{"compound": "HfSiO4", "space_group": "I41/amd", "system": "B on Si's site next to interstitial H, charge +1, spin 1/2, about C1 symmetry, nucleus: O with 1 Si at 1.63 Å and 2 Hf at 2.09 to 2.33 Å, 2.87 Å from the atom with the most spin", "method": "DD-PBE0 on HSE06 geometries", "remark": "the sign means little, as η is near 1", "quadrupole coupling eQVzz/h of ¹⁷O [MHz]": -2.77}
{"compound": "clean In₀.₅Ga₀.₅As(110)", "system": "C atom (bonded to H and 2 C; one of 3 alike) of intact adsorbed pyridine, coverage 0.69 per nm²", "method": "PBEsol ΔSCF on r2SCAN+rVV10 geometries", "remark": "not checked against measurements; the alloy is an ordered stand-in; less sure, as electrons probably drifted into a level that the hole pulls down", "core-level C 1s binding-energy shift (relative to C bonded to H and 2 C in gaseous pyridine, a mean over 3 such atoms) [eV]": -0.61}
{"compound": "AlNi", "space_group": "Pm3̄m", "system": "random distribution of Re on the Ni sublattice, 2.8 per 100 lattice sites, or 6% of the Ni sites", "method": "DFT (PBEsol)", "density of states at the Fermi level [states/(eV atom)]": 0.42}
{"compound": "quartz-type GeO₂", "system": "pair made of a F substitutional on O and a Hf substitutional on Ge (F_O–Hf_Ge), charge 0, spin 1/2, about C1 symmetry, nucleus: O with 2 Ge at 1.74 to 1.77 Å, 1.77 Å from the atom with the most spin, the higher in isotropic coupling's size of 2 such", "method": "hybrid DFT (HSE06)", "remark": "this charge is never the stable one", "net p spin on the atom (in its PAW sphere) [electrons]": 0.113}
{"compound": "NbSi₂", "space_group": "P6₂22", "system": "Co diffusion by exchange with a vacancy, on Si's site, paired with a vacancy of Si", "method": "RPBE on r2SCAN geometries", "remark": "not checked against measurements", "solute-vacancy binding energy (positive if they attract) [eV]": 0.26}
{"compound": "AlGa₃P₄", "space_group": "P4̄3m", "system": "Pt substitutional on Ga (Pt_Ga), an ordered alloy", "method": "r2SCAN with HSE06 band edges", "remark": "spin-orbit coupling matters here, and is left out; less sure for a partly filled d or f shell", "transition level above valence band (+1/0) [eV]": 0.60, "transition level below conduction band (+1/0) [eV]": 1.68, "transition level above valence band (0/-1) [eV]": 1.17, "transition level below conduction band (0/-1) [eV]": 1.12, "transition level above valence band (-1/-2) [eV]": 1.52, "transition level below conduction band (-1/-2) [eV]": 0.76}
{"compound": "a-Al₂O₃/a-SiO₂ stack", "system": "O atom (bonded to 1 Si at 1.68 Å and 2 Al at 1.89 to 1.91 Å; 2.6 Å from the defect's centre; 0.2 Å into the amorphous SiO2 from the interface) at an O vacancy with added H (charge +1; 1.1 Å into the amorphous Al2O3 from the interface) in a stack", "method": "PBEsol ΔSCF on HSE06 geometries", "remark": "atoms' shifts narrowly missed their lab check; one small model of the interface", "core-level O 1s binding-energy shift (relative to the same atom without the defect) [eV]": 0.94, "initial-state part of the O 1s shift (relative to the same atom without the defect) [eV]": 1.03, "final-state (screening) part of the O 1s shift (relative to the same atom without the defect) [eV]": -0.09}
{"compound": "interstitial O at the Σ5 (310)[001] symmetric tilt grain boundary in rock-salt TiN", "system": "one solute atom per 0.57 nm²", "method": "DFT (PBEsol)", "remark": "not checked against measurements", "Rice-Wang change in the work of separation per solute atom (negative if embrittling) (solute at its most stable site on either fracture surface) [eV]": -1.64}
{"compound": "dissociation of adsorbed Si₂H₆ into SiH₃SiH₂* and H* on Si-terminated WSi₂(112) (tetragonal phase) bearing 4.8 CH₃ per nm²", "system": "1.24 nm² cell", "method": "harmonic transition-state theory on r2SCAN+rVV10//rev-vdW-DF2", "remark": "the same calculation in rev-vdW-DF2 missed its lab check on clean surfaces' barriers; the layer rearranges into a higher form than its reference, and a lower one may exist", "log10 of the backward rate constant in s⁻¹ (300 °C, per site at unit coverages)": 6.9}
{"compound": "a 2-atom Cu cluster on bare IrO2(110)", "system": "lowest form found, unreacted with the surface", "method": "DFT (PBEsol)", "remark": "the same calculation in r2SCAN+rVV10 missed its lab check; the thin slab distorts", "energy per atom relative to the bulk metal [eV]": 0.51, "binding energy per atom against free atoms (positive if bound) [eV]": 3.57}
{"compound": "HfZrO4", "space_group": "Pc", "system": "F on O's site next to Si on Hf's site, polar orthorhombic phase, Hf and Zr in alternate (001) planes, charge 0, spin 1/2, on the O site with 2 Hf and 1 Zr at a mean 2.11 Å, about C1 symmetry, nucleus: O with 1 Hf at 2.09 Å and 2 Zr at 2.09 to 2.17 Å, 2.53 Å from the atom with the most spin", "method": "PBEsol on HSE06 geometries", "remark": "this charge is never the stable one", "isotropic ¹⁷O hyperfine coupling a [MHz]": -30.3, "axial ¹⁷O hyperfine coupling b (A∥ = a + 2b) [MHz]": -3.82, "quadrupole coupling eQVzz/h of ¹⁷O [MHz]": 1.05, "net spin on the atom (in its Voronoi cell) [electrons]": 0.041}
{"compound": "amorphous Ga-Zn oxide (Ga:Zn = 1:5)", "system": "Zn atom (with a share of the trapped electrons; neighbours O at 1.95, 2.01 and 2.09 Å; nearest metal Ga at 2.54 Å; 1.67 Å from the defect) at an O vacancy with one H 2.1 Å away (charge -1; as H on metal; the missing O was bonded to 1 Ga and 2 Zn; the metals nearest to the vacant site are Ga at 1.4 Å, Zn at 1.7 Å, Zn at 1.7 Å, Zn at 2.9 Å and Ga at 3.2 Å)", "method": "DFT (r2SCAN)", "remark": "not checked against measurements; a learned potential made the glass; metals trap two of the electrons, and in HSE06 such forms are almost never as stable as charge +1; without the cell's charged background, about 0.2 eV higher per unit of positive charge; with the core hole its sign may differ", "initial-state Zn 1s binding-energy shift (relative to its element's mean in the defect-free film) [eV]": 0.52, "initial-state Zn 1s binding-energy shift (relative to the same atom without the defect) [eV]": 0.84}
{"compound": "Ta2N", "space_group": "P-31m", "system": "Rh on Ta's site, rich limits set by the pure elements or spontaneous vacancies, ignoring other compounds", "method": "PBEsol on r2SCAN geometries", "remark": "not checked against measurements", "solution energy (Ta-rich, Rh from bulk Rh) [eV]": 2.22, "solution energy (N-rich, Rh from bulk Rh) [eV]": 0.64}
{"compound": "reaction Ir(cod)(Cp)* + O* → Ir(cyclo[CCH2CH2CHCHCH2CH2CH])(Cp)* + OH* on Ir(111) precovered with 7.4 O per nm²", "system": "1.61 nm² cell, cod: 1,5-cyclooctadiene", "method": "RPBE//rev-vdW-DF2", "remark": "the barrier may be too high, as the path starts above the reactants' lowest state", "activation barrier from the separately adsorbed reactants [eV]": 1.16}
{"compound": "clean (110) surface of GaAs strained in-plane by +3.0%", "system": "neutral P atom on As's site, 1.44 nm² cell", "method": "r2SCAN+rVV10", "mean length of the P atom's bonds to the host (in the top atomic layer) [Å]": 2.36, "mean length of the P atom's bonds to the host (in the second atomic layer) [Å]": 2.41, "mean length of the P atom's bonds to the host (in the third atomic layer) [Å]": 2.42, "mean length of the P atom's bonds to the host (in the fourth atomic layer) [Å]": 2.42, "mean length of the P atom's bonds to the host (in the sixth atomic layer) [Å]": 2.42}
{"compound": "Si(111) surface with each topmost Si atom bonded to one H atom", "system": "etch step (*Si)3Si• + CF3I(g) → (*Si)3SiI + CF3(g) (the dangling bond taking I from CF3I), 1.15 nm² cell", "method": "HSE06-D3(BJ)//r2SCAN+rVV10", "remark": "for a side route, as the step probably has no barrier; its k-points omit Γ, so the gap may be too wide", "calculated gap of the thin slab with its surface states (at the transition state) [eV]": 1.03}
{"compound": "hydroxylated α-Al2O3(0001), with 15.3 bridging OH per nm²", "system": "band of the Al-O stretch of OH bonded to two Al and Hf (mixed with the C-C stretch of CH3 bonded to C; one mode per cell) at the reacting site after the step O-H* + Hf(MeCp)2Me(OMe) → O-Hf(MeCp)2(OMe)* + CH4, 1.4 nm² cell", "method": "rev-vdW-DF2", "remark": "the product may have lower forms", "mean length of the stretching bonds [Å]": 1.865}
{"compound": "substrate-free HfO₂ film with a thickness of 6 cation layers, cut parallel to the (100) plane of the polar Pca21 crystal", "system": "polar axis c, 1×2 cell, bare, doped with 2 Sc for Hf and 1 O vacancy per 51 Å² cell, dopants in the outermost cation layer", "method": "one-shot HSE06 on r2SCAN+rVV10 orbitals and geometries", "remark": "not checked against measurements; the k-mesh can miss a band edge", "ionisation energy (face near the dopants) [eV]": 8.02, "ionisation energy (far face) [eV]": 8.44, "electron affinity (face near the dopants) [eV]": 2.60, "electron affinity (far face) [eV]": 3.03, "calculated band gap (counting any surface states) [eV]": 5.42}
{"compound": "α-cristobalite SiO₂(101) surface with 4.9 single silanol groups per nm²", "system": "band of the symmetric N-H stretch of NH2 bonded to N and Ru (one mode per cell) at the reacting site after the step O-Ru(EtCp)* + N2H4 → O-Ru(NHNH2)* + EtCpH (earlier: Ru(EtCp)(dmpd) binds at O-H and loses dmpd as Hdmpd; dmpd = 2,4-dimethylpentadienyl), 1.6 nm² cell", "method": "rev-vdW-DF2", "remark": "such values missed their lab check in r2SCAN+rVV10; the product may have lower forms", "harmonic wavenumber [cm-1]": 3283}
{"compound": "GaAlAs2 (P-4m2) with C on 6.25% of the Al sites (6.8×10²⁰ cm⁻³)", "system": "ordered alloy, periodic array of neutral dopants, at the undoped r2SCAN lattice, no spin-orbit coupling", "method": "DFT (r2SCAN)", "remark": "not checked against measurements", "calculated mean energy of the minority-spin impurity band in the gap (above the valence band edge) [eV]": 1.30, "calculated bottom of the minority-spin impurity band in the gap (above the valence band edge) [eV]": 0.90, "calculated top of the minority-spin impurity band in the gap (above the valence band edge) [eV]": 1.41, "filling of the minority-spin impurity band in the gap [%]": 11, "share on C of the minority-spin impurity band in the gap [%]": 20, "share on C's neighbors of the minority-spin impurity band in the gap [%]": 34}
{"compound": "P42/nmc-phase Hf₀.₂₅Zr₀.₇₅O₂ whose cation sites are 6.25% Ga and whose O sites are 1.56% vacant, the vacancies compensating the dopant", "system": "stress-free, one quasi-random Zr23Hf7Ga2O63 cell", "method": "DFT (r2SCAN)", "remark": "not checked against measurements", "mean optical permittivity": 4.92}
{"compound": "gas-phase ion-pair formation e⁻ + 4-MeOC6H4NH2 → C6H6NO⁺ (SMILES Nc1ccc([O])cc1) + CH3⁻ + e⁻", "system": "parent molecule: 4-methoxyaniline", "method": "CCSD(T)//ωB97X-D3(BJ)", "remark": "not checked against measurements", "thermochemical threshold energy at 0 K [eV]": 9.34}
{"compound": "perovskite-phase SrHfO₃ with 2 bismuth substituted for strontium and 1 strontium vacancy for every 8 formula units", "system": "lowest arrangement found, stress-free, space group Pm, pseudocubic axes a ≤ b ≤ c, single domain at 0 K and fixed strain", "method": "DFT (PBEsol)", "remark": "the same calculation in r2SCAN+rVV10 missed its lab check; the cell is polar, so this may be a frozen ferroelectric's response", "mean static permittivity": 37.0, "static permittivity along a": 43.6, "static permittivity along b": 29.5, "static permittivity along c": 37.8}
{"compound": "zinc-blende SiC", "system": "Co substitutional on Si (Co_Si), 3C polytype, charge 0, spin 1/2, about Cs symmetry, nucleus: Si with 4 C at 1.87 to 1.89 Å, 3.13 Å from the atom with the most spin, mean of 2 alike", "method": "PBEsol on HSE06 geometries", "remark": "another electronic state than HSE06's", "net spin on the atom (in its Voronoi cell) [electrons]": 0.016}
{"compound": "CH2C(CH2)NC adsorbed on Ni-terminated δ-Ni2Si(100) (axes b < a < c) precovered with 8.6 SiCl per nm²", "system": "1.05 nm² cell", "method": "RPBE//rev-vdW-DF2", "remark": "the same calculation in rev-vdW-DF2 missed its lab check on clean surfaces; the layer has a lower arrangement that the search missed; it binds differently on the clean surface", "change in adsorption energy from the clean surface (positive if weaker) [eV]": 2.73}
{"compound": "the gas-phase dissociation Cu(thd)2 → Cu(thd) + thd", "system": "thd: 2,2,6,6-tetramethyl-3,5-heptanedionato", "method": "PBE0-D3(BJ)//ωB97X-D3(BJ)", "remark": "not checked against measurements", "bond dissociation energy at 0 K [eV]": 3.37}
{"compound": "Mg-Sn co-doped wurtzite GaN with 8.33% Mg and 8.33% Sn on the cation sites", "system": "stress-free, one quasi-random Ga40Mg4Sn4N48 cell, uniform polarization reversal through the layered hexagonal structure", "method": "DFT (LDA)", "remark": "not checked against measurements", "switching barrier [meV per formula unit]": 397.4, "energy of the reversed state relative to the start, with the dopants left in place [meV per formula unit]": 1.5, "spontaneous polarization (half the charge switched along c) [μC/cm²]": 132.0}
{"compound": "added hydrogen atom in amorphous Cu₆₀Zr₄₀", "system": "in one cell, at the highest saddle of the easiest endless path, with nearby atoms Cu 1.70, Zr 2.01, Zr 2.06 Å away, without zero-point energy", "method": "DFT (r2SCAN)", "remark": "this method missed its lab check on diffusion barriers; for H in metallic glasses such barriers are mostly above the measured ones; a learned potential made the glass", "activation energy of permeation (per atom, from H2 gas) [eV]": -0.15, "activation energy of diffusion [eV]": 0.75}
{"compound": "hexagonal wurtzite-phase CdSe, space group P6₃mc (No. 186), with Ga on 6.25% of the Cd sites (1.1×10^21 cm^-3)", "system": "periodic array of neutral dopants, at the undoped r2SCAN+rVV10 lattice, no spin-orbit coupling", "method": "HSE06 on r2SCAN geometries", "remark": "not checked against measurements", "Fermi level above the conduction band edge (undoped host with as many electrons in jellium) [eV]": 1.591}
{"compound": "gaseous RhMeCl", "system": "name: chloro(methyl)rhodium", "method": "G0W0@ωB97X-D3(BJ)//ωB97X-D3(BJ)", "remark": "not checked against measurements", "binding energy of occupied level 13 (counted from the highest, with levels of like energy grouped) [eV]": 12.5, "binding energy of occupied level 14 (counted from the highest, with levels of like energy grouped) [eV]": 14.7, "binding energy of occupied level 15 (counted from the highest, with levels of like energy grouped) [eV]": 22.4, "binding energy of occupied level 16 (counted from the highest, with levels of like energy grouped) [eV]": 23.4}
{"compound": "Hf₀.₅Zr₀.₅O₂/SiO₂ (IL)/Si(001)", "system": "Hf atom (bonded to 1 H at 1.86 Å and 6 O at 2.00 to 2.52 Å; bonded to the added H; 0.9 Å into the amorphous SiO2 from the SiO2/Hf0.5Zr0.5O2 interface nearest the channel's lower face) at interstitial H (charge -1; 1.8 Å into the amorphous SiO2 from the SiO2/Hf0.5Zr0.5O2 interface nearest the channel's lower face) in a stack", "method": "hybrid DFT (HSE06)", "remark": "one small model of the interface", "intrinsic-atomic-orbital (IAO) charge of Hf (ground state) [e]": 1.51}
{"compound": "a-In-Zn-O (cation ratio In:Zn = 5:1)", "system": "In atom (bonded to 6 O at 2.11 to 2.31 Å), defect-free, quenched sample 5", "method": "DFT (r2SCAN)", "remark": "such values missed their lab check, which had only other elements; a learned potential made the glass; the sign means little, as η is near 1", "quadrupole coupling C_Q of ¹¹⁵In [MHz]": -159, "field-gradient asymmetry η": 1}